Calculated properties

We ran r²SCAN+rVV10 on KTeTl in Pnma and found that its formation energy is -0.8 eV per atom.
When Zn4Ga3B3O13 in P-43n is calculated with r2SCAN, the net magnetic moment is 0.0 μB per atom.
We ran BEEF-vdW against the same mixture relaxed again on Ca2ReC2 in Pnma (compare: mixture) and found that its energy in BEEF-vdW above the mixture of its competing phases is 91 meV per atom.
We ran r2SCAN on As₂GaSc in Pmc2₁ and found that its static dielectric constant is 14.
When F₄RbSb in Ama2 is calculated with DD-r²SCANH with spin-orbit coupling, the calculated band gap is 8.2 eV.
When K₆O₂Se in P-31m is calculated with r²SCAN+rVV10, the formation energy is -1.2 eV per atom.
When Ir₂MgO₆ in P321 is calculated with r2SCAN, the bulk modulus is 229 GPa.
We ran HSE06 on ordered PtSnSe₀.₅S₀.₅ in P2₁ and found that its calculated band gap is 0.8 eV.
When B₃Ni₁₂P in Pm is calculated with PBEsol, the volume is 10 Å³ per atom.
We ran r2SCAN on MgS2 in Pa-3 and found that its density is 2.59 g/cm³, its energy above competing phases is 2 meV/atom and its cohesive energy is 3.64 eV/atom.
When InVO₄ (indium vanadate) in P2₁/m is calculated with r²SCAN+U, the calculated band gap is 2.6 eV.
When Y2S3 (P21/m) is measured, the density is 3.82 g/cm³ and the cohesive energy is 5.91 eV per atom (heats of formation). We ran r2SCAN on Y₂S₃ (yttrium(III) sulfide) in P6₃/m and found that its density is 3.06 g/cm³, its energy above competing phases is 87 meV/atom and its cohesive energy is 5.74 eV/atom.
When Li3Ta3W2Fe5Ge5 in C2 is calculated with HSE06, the calculated least direct gap is 1.59 eV.
We ran a switching path (energies and Berry phases in r²SCAN) on O₁₈Pb₂SnSr₃Ti₆ in Cm and found that its ideal switching field is 6.4 MV/cm.
We ran vdW-DF-cx on 3R-tantalum disulfide in R3m and found that its net magnetic moment is 0.0 μB per atom.
We ran r²SCAN+rVV10 on ordered Ga₀.₂Al₀.₈As in R3m and found that its volume is 23 Å³ per atom.
We ran strained cells' levels (r²SCAN, without spin-orbit coupling) on InSSeTl in R3m (temperature: 300, bands: hse06, carriers: electrons, doping: 19) and found that its electrons' deformation potential is 1.9 eV.
We ran r2SCAN on ordered Ba₀.₅Ca₀.₅SnTeO₆ in P312 and found that its energy above competing phases is -1 meV/atom.
When Fe₁₅Ga₂Y₂ in R-3m is calculated with PBEsol, the phonon-limited resistivity at 300 K along the best direction is 66.84 μΩ cm, the mean spin polarisation of a current that phonons alone scatter is 40 %, the size of the mean spin polarisation of a current that phonons alone scatter is 40 % and the largest spin polarisation along any direction of a current that phonons alone scatter is 42 %.
We ran r²SCAN+D4 on 1T-ZrTe2 in P-3m1 and found that its volume is 32 Å³ per atom.
We ran r²SCAN+rVV10 on AlCaLiN₂ in P2₁/c and found that its volume is 11 Å³ per atom.
We ran r2SCAN on Al₃Ga₄I₁₆Tl in P1 and found that its calculated band gap is 2.8 eV.
When NaO₅PTi in Pnma is calculated with r2SCAN, the net magnetic moment is 0.0 μB per atom.
We ran r2SCAN on Ga₃HSc in Pm-3m and found that its bulk modulus is 79 GPa.